Simulation summary

We ran HSE06 on F_C-Nᵢ in 4H-SiC (4H polytype, charge +1, spin 1/2, on the hexagonal site of C, about Cs symmetry, nucleus: Si with 4 C at 1.88 to 1.90 Å, 3.02 Å from the atom with the most spin, mean of 2 alike) (remark: a lower, rearranged state exists; the isotropic part lacks core polarization) and found that its isotropic hyperfine constant a(²⁹Si) is -2.68 MHz and its axial component b of the ²⁹Si hyperfine tensor (A∥ = a + 2b) is -0.89 MHz.
When the point defect Ni_Si in Si (charge +1, spin 1/2, about C3v symmetry, nucleus: Si with 4 Si at 2.36 Å, 7.64 Å from the atom with the most spin, mean of 3 alike) is calculated with HSE06 (remark: sensitive to the k-mesh; the isotropic part lacks core polarization), the isotropic hyperfine constant a(²⁹Si) is -3.98 MHz and the axial component b of the ²⁹Si hyperfine tensor (A∥ = a + 2b) is -1.32 MHz.
When Pt on Si's site in α-quartz SiO2 in P3221 (charge +1, spin 1/2, about C2 symmetry, nucleus: Si with 4 O at 1.60 to 1.62 Å, 5.63 Å from the atom with the most spin, mean of 2 alike) is calculated with DD-PBE0 on HSE06 geometries (remark: the ground state is unsure; the isotropic part lacks core polarization), the isotropic hyperfine constant a(²⁹Si) is 0.57 MHz and the axial component b of the ²⁹Si hyperfine tensor (A∥ = a + 2b) is -0.14 MHz.
When the point defect Auᵢ in β-Si₃N₄ in No. 176 (charge 0, spin 1/2, about C3h symmetry, nucleus: Si with 4 N at 1.72 to 1.75 Å, 3.09 Å from the atom with the most spin, mean of 6 alike) is calculated with r2SCAN on HSE06 geometries (remark: the isotropic part lacks core polarization), the isotropic hyperfine constant a(²⁹Si) is -0.70 MHz and the axial component b of the ²⁹Si hyperfine tensor (A∥ = a + 2b) is -0.56 MHz.